DFT (r2SCAN) gives Ba6ZrO8 (No. 225) a longitudinal wave velocity of the polycrystalline aggregate of 4.949 km s⁻¹, a transverse sound velocity v_t of the polycrystalline aggregate of 2.740 km s⁻¹ and a Debye characteristic temperature from elastic data of 330.3 K.
DFT-PBEsol gives SrIn2O4 (No. 227) a longitudinal wave velocity of the polycrystalline aggregate of 5.247 km s⁻¹, a transverse sound velocity v_t of the polycrystalline aggregate of 2.250 km s⁻¹ and a Debye characteristic temperature from elastic data of 306.4 K.